- RbTlBaCr2O8 in R3m, no. 160: r2SCAN+rVV10 density 5.26 g/cm³, cohesive energy 4.98 eV/atom
- LiPt2Zn in P4/mmm: r2SCAN density 14.37 g/cm³, energy above competing phases 13 meV/atom, cohesive energy 4.24 eV/atom, states at Fermi level 0.26 per eV per atom